Computed values

4H-SiC (P63mc), Nb on Si's site, 4H polytype, charge 0, spin 1/2, on the quasi-cubic site of Si, about C1 symmetry by r2SCAN on HSE06 geometries (remark: not fully relaxed) => net spin on all the C atoms 0.16 electrons, net spin on all the Nb atoms 0.67 electrons, net spin on all the Si atoms 0.18 electrons